[r2SCAN] Cr2Ni9Cu (space group P4/mmm): electron occupation of the 3d subshell per chromium atom = 5.1, chromium 3d band centre (filled states only, Fermi level at zero) = -2.48 eV, electron occupation of the 3d subshell per nickel atom = 8.8, nickel 3d band centre (filled states only, Fermi level at zero) = -2.14 eV, electron occupation of the 3d subshell per copper atom = 9.7, copper 3d band centre (filled states only, Fermi level at zero) = -2.98 eV
[r2SCAN] HfLa2NiS5 (space group Cmc21, No. 36): electron occupation of the 5d subshell per lanthanum atom = 1.8, electron occupation of the 4f subshell per lanthanum atom = 0.2, lanthanum 4f band centre (filled states only, Fermi level at zero) = -2.76 eV, electron occupation of the 3d subshell per nickel atom = 8.8, nickel 3d band centre (filled states only, Fermi level at zero) = -1.61 eV, electron occupation of the 5d subshell per hafnium atom = 2.8
[r2SCAN] O12S3TiZn (space group R3c, No. 161): electron occupation of the 3d subshell per zinc atom = 10, normalized first moment of the occupied Zn 3d projected density of states about the VBM = -3.46 eV, electron occupation of the 3d subshell per titanium atom = 2.0, normalized first moment of the occupied Ti 3d projected density of states about the VBM = -4.23 eV, electron occupation of the 3p subshell per sulfur atom = 1.2, normalized first moment of the occupied S 3p projected density of states about the VBM = -6.28 eV
[r2SCAN] Mn4N12OP6 (space group I-43m, No. 217): electron occupation of the 2p subshell per nitrogen atom = 4.4, normalized first moment of the occupied N 2p projected density of states about the VBM = -4.34 eV
[r²SCAN+U] Co3O20P6 (space group C2221, No. 20): electron occupation of the 3d subshell per cobalt atom = 6.7, normalized first moment of the occupied Co 3d projected density of states about the VBM = -4.96 eV, electron occupation of the 3p subshell per phosphorus atom = 1.1, normalized first moment of the occupied P 3p projected density of states about the VBM = -5.46 eV, electron occupation of the 2p subshell per oxygen atom = 5.0, normalized first moment of the occupied O 2p projected density of states about the VBM = -3.00 eV
[r2SCAN] Ge3In6La7Pt5 (space group P-6, No. 174): electron occupation of the 5s subshell per indium atom = 1.2, indium 5s band centre (filled states only, Fermi level at zero) = -5.62 eV, electron occupation of the 5p subshell per indium atom = 2.0, indium 5p band centre (filled states only, Fermi level at zero) = -2.43 eV, electron occupation of the 4s subshell per germanium atom = 1.3, germanium 4s band centre (filled states only, Fermi level at zero) = -8.54 eV
[r2SCAN] Ba2AgAl4Si3 (space group P-4m2): electron occupation of the 3p subshell per silicon atom = 3.2, silicon 3p band centre (filled states only, Fermi level at zero) = -3.52 eV
[r2SCAN] SrLaAgS3 (space group Pnma): electron occupation of the 4d subshell per silver atom = 9.8, normalized first moment of the occupied Ag 4d projected density of states about the VBM = -3.80 eV, electron occupation of the 5d subshell per lanthanum atom = 1.7, electron occupation of the 4f subshell per lanthanum atom = 0.2, normalized first moment of the occupied La 4f projected density of states about the VBM = -1.45 eV, electron occupation of the 3p subshell per sulfur atom = 5.0
[r2SCAN] CsPbNpO6 (space group Imma): electron occupation of the 6d subshell per neptunium atom = 1.7, normalized first moment of the occupied Np 6d projected density of states about the VBM = -3.27 eV, electron occupation of the 5f subshell per neptunium atom = 3.5, normalized first moment of the occupied Np 5f projected density of states about the VBM = -2.07 eV, electron occupation of the 2p subshell per oxygen atom = 4.6, normalized first moment of the occupied O 2p projected density of states about the VBM = -2.01 eV
[r²SCAN+rVV10] Br6PuTl (space group R-3, No. 148): electron occupation of the 6s subshell per thallium atom = 2.0, normalized first moment of the occupied Tl 6s projected density of states about the VBM = -3.38 eV, electron occupation of the 6p subshell per thallium atom = 0.6, electron occupation of the 6d subshell per plutonium atom = 2.5, electron occupation of the 5f subshell per plutonium atom = 5.0, normalized first moment of the occupied Pu 5f projected density of states about the VBM = -1.29 eV
[r2SCAN] Y5Ag (space group C2/m): electron occupation of the 4d subshell per yttrium atom = 2.1, yttrium 4d band centre (filled states only, Fermi level at zero) = -1.00 eV, electron occupation of the 4d subshell per silver atom = 9.7, silver 4d band centre (filled states only, Fermi level at zero) = -5.15 eV
[r2SCAN] InLi2S4Y (space group P2/m, No. 10): electron occupation of the 4d subshell per yttrium atom = 1.8, electron occupation of the 5s subshell per indium atom = 0.9, normalized first moment of the occupied In 5s projected density of states about the VBM = -5.73 eV, electron occupation of the 5p subshell per indium atom = 1.5, electron occupation of the 3p subshell per sulfur atom = 4.9, normalized first moment of the occupied S 3p projected density of states about the VBM = -1.69 eV
[r²SCAN+U] Ba3MnO9Sb2 (space group C2/c, No. 15): electron occupation of the 5p subshell per barium atom = 5.9, normalized first moment of the occupied Ba 5p projected density of states about the VBM = -11.99 eV, electron occupation of the 3d subshell per manganese atom = 5.1, normalized first moment of the occupied Mn 3d projected density of states about the VBM = -2.22 eV, electron occupation of the 5s subshell per antimony atom = 0.7, normalized first moment of the occupied Sb 5s projected density of states about the VBM = -8.87 eV
[r2SCAN] Co3ScSi7 (space group R-3c, No. 167): electron occupation of the 3d subshell per scandium atom = 2.0, scandium 3d band centre (filled states only, Fermi level at zero) = -3.30 eV, electron occupation of the 3d subshell per cobalt atom = 8.1, cobalt 3d band centre (filled states only, Fermi level at zero) = -2.83 eV, electron occupation of the 3p subshell per silicon atom = 2.8, silicon 3p band centre (filled states only, Fermi level at zero) = -5.38 eV
[r²SCAN+U] CaCoO12P4 (space group C2/c, No. 15): electron occupation of the 3d subshell per cobalt atom = 7.2, normalized first moment of the occupied Co 3d projected density of states about the VBM = -2.16 eV, electron occupation of the 3p subshell per phosphorus atom = 1.1, normalized first moment of the occupied P 3p projected density of states about the VBM = -6.52 eV, electron occupation of the 2p subshell per oxygen atom = 5.1, normalized first moment of the occupied O 2p projected density of states about the VBM = -3.71 eV
[r2SCAN] B2Cs2O7Sb2 (space group P-3m1, No. 164): electron occupation of the 2p subshell per boron atom = 1.0, normalized first moment of the occupied B 2p projected density of states about the VBM = -5.22 eV, electron occupation of the 2p subshell per oxygen atom = 5.0, normalized first moment of the occupied O 2p projected density of states about the VBM = -2.51 eV
[r2SCAN] NaO4PbPd (space group C2/c, No. 15): electron occupation of the 6s subshell per lead atom = 1.1, normalized first moment of the occupied Pb 6s projected density of states about the VBM = -7.91 eV, electron occupation of the 6p subshell per lead atom = 0.9, normalized first moment of the occupied Pb 6p projected density of states about the VBM = -4.64 eV, electron occupation of the 4d subshell per palladium atom = 8.2, normalized first moment of the occupied Pd 4d projected density of states about the VBM = -3.34 eV
[r2SCAN] IrLaPRhSn (space group P4/nmm, No. 129): electron occupation of the 5d subshell per lanthanum atom = 2.2, lanthanum 5d band centre (filled states only, Fermi level at zero) = -2.90 eV, electron occupation of the 4f subshell per lanthanum atom = 0.2, lanthanum 4f band centre (filled states only, Fermi level at zero) = -2.02 eV, electron occupation of the 4d subshell per rhodium atom = 8.4, rhodium 4d band centre (filled states only, Fermi level at zero) = -2.51 eV
[r²SCAN+U] GeMgMnO4 (space group Imma, No. 74): electron occupation of the 3d subshell per manganese atom = 5.2, normalized first moment of the occupied Mn 3d projected density of states about the VBM = -2.88 eV, electron occupation of the 4s subshell per germanium atom = 0.6, normalized first moment of the occupied Ge 4s projected density of states about the VBM = -9.58 eV, electron occupation of the 4p subshell per germanium atom = 0.9, normalized first moment of the occupied Ge 4p projected density of states about the VBM = -6.76 eV
[r2SCAN] MgO6OsRh (space group P42nm, No. 102): electron occupation of the 4d subshell per rhodium atom = 7.0, normalized first moment of the occupied Rh 4d projected density of states about the VBM = -3.00 eV, electron occupation of the 5d subshell per osmium atom = 5.0, normalized first moment of the occupied Os 5d projected density of states about the VBM = -5.42 eV, electron occupation of the 2p subshell per oxygen atom = 4.9, normalized first moment of the occupied O 2p projected density of states about the VBM = -4.13 eV
[r2SCAN] B4PuTc (space group Pbam, No. 55): electron occupation of the 2p subshell per boron atom = 2.3, boron 2p band centre (filled states only, Fermi level at zero) = -4.37 eV
[r2SCAN] CuEuIn4 (space group Cmcm, No. 63): electron occupation of the 5s subshell per indium atom = 1.1, indium 5s band centre (filled states only, Fermi level at zero) = -5.57 eV, electron occupation of the 5p subshell per indium atom = 2.0, indium 5p band centre (filled states only, Fermi level at zero) = -3.18 eV
[r2SCAN] AmCrOS2 (space group C2/m, No. 12): electron occupation of the 3d subshell per chromium atom = 4.4, normalized first moment of the occupied Cr 3d projected density of states about the VBM = -2.63 eV, electron occupation of the 6d subshell per americium atom = 1.3, normalized first moment of the occupied Am 6d projected density of states about the VBM = -4.07 eV, electron occupation of the 5f subshell per americium atom = 6.3, normalized first moment of the occupied Am 5f projected density of states about the VBM = -0.95 eV
[r2SCAN] Ga2Rh4Y3 (space group C2/m, No. 12): electron occupation of the 4p subshell per gallium atom = 2.2, gallium 4p band centre (filled states only, Fermi level at zero) = -3.08 eV
[r2SCAN] AuNiRhSn (space group F-43m, No. 216): electron occupation of the 5s subshell per tin atom = 1.4, tin 5s band centre (filled states only, Fermi level at zero) = -8.51 eV, electron occupation of the 5p subshell per tin atom = 2.8, tin 5p band centre (filled states only, Fermi level at zero) = -4.35 eV
[r2SCAN] ScZr2Al (space group Cmcm): electron occupation of the 3d subshell per scandium atom = 1.8, scandium 3d band centre (filled states only, Fermi level at zero) = -1.19 eV, electron occupation of the 4d subshell per zirconium atom = 3.2, zirconium 4d band centre (filled states only, Fermi level at zero) = -1.29 eV, electron occupation of the 3p subshell per aluminum atom = 2.5, aluminum 3p band centre (filled states only, Fermi level at zero) = -2.08 eV
[r2SCAN] Au10GaZn6 (space group P-31m, No. 162): electron occupation of the 4p subshell per gallium atom = 2.9, gallium 4p band centre (filled states only, Fermi level at zero) = -3.68 eV
[r²SCAN+U+rVV10] KCo2SbCl8 (space group R-3): electron occupation of the 5p subshell per antimony atom = 1.9, electron occupation of the 3p subshell per chlorine atom = 5.5, normalized first moment of the occupied Cl 3p projected density of states about the VBM = -2.27 eV
[r²SCAN+rVV10] C12H14N2O3S (space group P-1, No. 2): electron occupation of the 2p subshell per carbon atom = 2.8, normalized first moment of the occupied C 2p projected density of states about the VBM = -5.03 eV, electron occupation of the 1s subshell per hydrogen atom = 0.7, normalized first moment of the occupied H 1s projected density of states about the VBM = -6.01 eV, electron occupation of the 2p subshell per oxygen atom = 4.7, normalized first moment of the occupied O 2p projected density of states about the VBM = -4.22 eV
[r2SCAN] AgCLa (space group C2/m, No. 12): electron occupation of the 5d subshell per lanthanum atom = 2.0, lanthanum 5d band centre (filled states only, Fermi level at zero) = -2.54 eV, electron occupation of the 4f subshell per lanthanum atom = 0.2, lanthanum 4f band centre (filled states only, Fermi level at zero) = -2.38 eV, electron occupation of the 4d subshell per silver atom = 9.8, silver 4d band centre (filled states only, Fermi level at zero) = -5.19 eV
[r2SCAN] Sn3Zr2 (space group C2/m, No. 12): electron occupation of the 4d subshell per zirconium atom = 3.2, zirconium 4d band centre (filled states only, Fermi level at zero) = -1.93 eV, electron occupation of the 5s subshell per tin atom = 1.4, tin 5s band centre (filled states only, Fermi level at zero) = -7.57 eV, electron occupation of the 5p subshell per tin atom = 2.6, tin 5p band centre (filled states only, Fermi level at zero) = -3.13 eV
[r2SCAN] MnAu6Sn (space group C2/m): electron occupation of the 5p subshell per tin atom = 2.9, tin 5p band centre (filled states only, Fermi level at zero) = -4.25 eV